Simulation summary

- ScPd4Ga3 [R-3m]: r2SCAN C_abs/V of a small sphere in water (400–700 nm) 21 μm²/μm³, C_abs/V of a small sphere in water (700–1350 nm) 7.3 μm²/μm³
- Ca2Ni3IrSb4 [P-4m2]: r2SCAN C_abs/V of a small sphere in water (400–700 nm) 22 μm²/μm³, C_abs/V of a small sphere in water (700–1350 nm) 7.2 μm²/μm³
- Sc2HfAu3 [Cmmm]: r2SCAN C_abs/V of a small sphere in water (400–700 nm) 25 μm²/μm³, C_abs/V of a small sphere in water (700–1350 nm) 9.0 μm²/μm³
- Nb2CSb2 [R-3m]: r2SCAN+rVV10 C_abs/V of a small sphere in water (400–700 nm) 12 μm²/μm³, C_abs/V of a small sphere in water (700–1350 nm) 4.7 μm²/μm³
- NiSc6Se5 [C2/m]: r2SCAN C_abs/V of a small sphere in water (400–700 nm) 14 μm²/μm³, C_abs/V of a small sphere in water (700–1350 nm) 8.9 μm²/μm³
- La2IrPd3Ge4 [P-4m2]: r2SCAN C_abs/V of a small sphere in water (400–700 nm) 23 μm²/μm³, C_abs/V of a small sphere in water (700–1350 nm) 6.6 μm²/μm³
- La3Mg2In [P4/mmm]: r2SCAN C_abs/V of a small sphere in water (400–700 nm) 18 μm²/μm³, C_abs/V of a small sphere in water (700–1350 nm) 4.8 μm²/μm³
- ScMg3Au12 [P4/mmm]: r2SCAN C_abs/V of a small sphere in water (400–700 nm) 24 μm²/μm³, C_abs/V of a small sphere in water (700–1350 nm) 2.4 μm²/μm³
- K3Cu8Se6 [C2/m]: r2SCAN C_abs/V of a small sphere in water (400–700 nm) 8.0 μm²/μm³, C_abs/V of a small sphere in water (700–1350 nm) 3.3 μm²/μm³
- Li2Ag2Al [C2/m]: r2SCAN C_abs/V of a small sphere in water (400–700 nm) 48 μm²/μm³, C_abs/V of a small sphere in water (700–1350 nm) 2.8 μm²/μm³
- YIrIn4Ga [P4/mmm]: r2SCAN C_abs/V of a small sphere in water (400–700 nm) 15 μm²/μm³, C_abs/V of a small sphere in water (700–1350 nm) 5.1 μm²/μm³
- Sc4Ge2O [I4/mmm]: r2SCAN C_abs/V of a small sphere in water (400–700 nm) 16 μm²/μm³, C_abs/V of a small sphere in water (700–1350 nm) 6.9 μm²/μm³
- Y8As3PSe4 [R-3m]: r2SCAN C_abs/V of a small sphere in water (400–700 nm) 8.3 μm²/μm³, C_abs/V of a small sphere in water (700–1350 nm) 27 μm²/μm³
- A15 V3Ir: r2SCAN C_abs/V of a small sphere in water (400–700 nm) 9.4 μm²/μm³, C_abs/V of a small sphere in water (700–1350 nm) 2.8 μm²/μm³
- CaPtSn2 [Cmcm]: r2SCAN C_abs/V of a small sphere in water (400–700 nm) 15 μm²/μm³, C_abs/V of a small sphere in water (700–1350 nm) 7.2 μm²/μm³
- Sr3Au4Si4 [Immm]: r2SCAN C_abs/V of a small sphere in water (400–700 nm) 26 μm²/μm³, C_abs/V of a small sphere in water (700–1350 nm) 8.0 μm²/μm³